DSH gives ordered In0.625Ga0.375P0.375As0.625 in Pmm2, No. 25 a calculated largest E_g near the Fermi energy of 0.954 eV and a calculated HOMO-LUMO gap of 0.954 eV.